When non-centrosymmetric orthorhombic Pca21 ZrO$_2$ co-substituted with N on 1.56% of the anion positions and H on 1.56% of the anion positions (no external stress, supercell composition Zr$_{32}$O$_{62}$NH) is calculated with r2SCAN+rVV10, the average clamped static dielectric constant is 25.0, the κ along the long axis a (static, fixed strain) is 21.6, the static relative permittivity ε$_r$ along the b axis at constant strain is 26.2 and the low-frequency dielectric constant along [001], the polar axis, at constant strain is 27.1.
We ran r2SCAN+rVV10 on monoclinic (P21/c) ZrO2 with Ba on 3.12% of the cation sites and W on 3.12% of the cation sites (stress-free, one quasi-random Zr30BaWO64 cell) and found that its average clamped static dielectric constant is 21.3, its minimum principal value of the static relative permittivity tensor at fixed strain is 17.3, its intermediate principal static κ at fixed strain is 22.4 and its highest principal component of the static clamped-strain permittivity is 24.2.
We ran PBEsol on P21/c HfO$_2$ with 3.12% of the cations replaced by Y and 3.12% by V (fully relaxed Hf$_{30}$YVO$_{64}$ supercell, one special quasi-random structure) and found that its average clamped static dielectric constant is 19.9, its minimum principal value of the static relative permittivity tensor at fixed strain is 15.7, its intermediate principal static κ at fixed strain is 20.9 and its highest principal component of the static clamped-strain permittivity is 23.0.
When Ga-doped rock-salt MgO (2 Ga replacing Mg, 1 Mg vacancy, 16 formula units) (lowest-energy ordering found, zero-stress cell, space group I4/mmm, pseudocubic lattice parameters a ≤ b ≤ c, single domain at 0 K under fixed strain) is calculated with PBEsol (remark: the same calculation in r2SCAN+rVV10 missed its lab check; r2SCAN+rVV10 misses the rise in permittivity seen in real (Be,Mg)O films), the average static dielectric constant is 12.3, the ε$_a$(0) is 10.6, the static permittivity ε$_b$ is 10.6 and the static dielectric constant along c is 15.7.